First-principles data

r²SCAN on r²SCAN+rVV10 geometries run on H-covered Ge(100)-p(2×1) with all dimers doubly occupied (one H per dimer Ge), surface Ge atom (bonded to 4 Ge; 1.3 Å below the surface's top heavy atom; one of 8 alike) finished: atoms-in-molecules (AIM) charge on Ge in the ground state = -0.01 e, Bader charge of Ge with the core hole (hole charge included) = -0.37 e